Calculated properties

compound & system & method & remark & VBM depth below vacuum [eV] \\
\hline
ordered In₀.₅Ga₀.₅Se₀.₂₅S₀.₂₅Te₀.₅ & free-standing 2D crystal & DFT (PBEsol) & doubtful & 5.38 \\
ordered InTe₀.₅Se₀.₂₅S₀.₂₅ & free-standing 2D crystal & DFT-LDA & doubtful & 5.40 \\
AlCl₃ & free-standing 2D crystal & r2SCAN meta-GGA & - & 8.31 \\
ordered Hf₀.₅Zr₀.₂₅Ti₀.₂₅NBr & free-standing 2D crystal & DFT-LDA & doubtful & 6.55 \\